Calculated properties

Crystal  Symmetry  Case  lab value  Method  Remark  Result
tetragonal Zr₂Si (dizirconium silicide)  I4/mmm  -  Zr2Si (I4/mcm): formation enthalpy = -210 kJ/mol, or -0.724 eV/atom (298 K)  r²SCAN  -  E_f -0.74 eV per atom
trigonal Cu-Pd-Au compound CuPdAu₇  P3̄1m  -  -  WC  doubtful: it includes the strain energy of another functional's geometry  ΔE vs. P312 order 7.189 meV per atom
trigonal Mg₂Al₂Te₅ (magnesium aluminum telluride)  P3̄m1  -  -  r²SCAN  doubtful: it includes the strain energy of another functional's geometry  E_f -0.75 eV per atom
Ba2ScNbO6  Amm2  -1.5% biaxial strain in the (010) plane  -  GGA-PBEsol  -  volume per atom 13.6 Å³/atom
rhombohedral TiVMo₂O₆ (titanium vanadium molybdenum oxide)  R3  uniaxial [0001] strain of +2%  -  HSE  doubtful  net magnetic moment μ 0.10 Bohr magnetons per atom
monoclinic AlIn₅P₄Sb₂  Pm  -  -  PET-OMAD-S (machine-learned potential)  -  E_f -0.15 eV per atom
rhombohedral LaSeTeTl  R3m  -  -  BLYP  -  elastic stiffness c13 12.89 GPa; elastic stiffness c33 31.81 GPa; elastic stiffness c44 12.08 GPa; Poisson's ratio (Hill) 0.252; polycrystalline longitudinal sound velocity 2.635 km/s; transverse wave speed cT in a polycrystalline solid 1.518 km/s
tetragonal TiPtO₄ (titanium platinum oxide)  P4̄2₁m  -  -  GGA-PBEsol  -  volume per atom 10.6 Å³/atom
cubic Ti-Co-Pt compound TiCo₄Pt  F4̄3m  -  -  GGA-PBEsol  -  polycrystalline longitudinal sound velocity 5.576 km/s; transverse wave speed cT in a polycrystalline solid 2.817 km/s; Debye temperature from elastic constants 412.1 K
tetragonal Ca-Pd-Ag-Ga compound Ca₂Pd₃AgGa₄  P4̄m2  under biaxial strain of +0.5% in the (001) plane  -  r²SCAN  -  volume per atom 19.2 Å³/atom
LiAgHgSiS4  Pc  -  -  GGA-PBEsol  -  mh* (harmonic average over directions) 1.028 mₑ
rhombohedral Ag-Cu-Al compound AgCu₂Al₄  R3̄m  under 4 GPa pressure  -  r²SCAN  -  electronic density of states near the Fermi level (within about 0.2 eV) 0.259 states/eV per atom